Task: estimate the PET-OMAD-S (machine-learned potential) result for Ti₂VN₃ [P2₁/m].
Answer: Hill-averaged shear modulus G_H 141.2 GPa, isotropic Young's modulus in the Voigt–Reuss–Hill (VRH) scheme 360.9 GPa, VRH Poisson's ratio 0.278, longitudinal wave velocity of the polycrystalline aggregate 8.901 km/s, transverse elastic wave velocity in the polycrystal 4.935 km/s and θ_D from the mean sound velocity 786.5 K

Q: What does r2SCAN give for the (11-20) surface of Ge3Si2C [P3m1] (9.3 Å film) (remark: doubtful: the gap is so narrow that the bands may be crossed or inverted)?
A: The computed band gap E_g is 0.1 eV.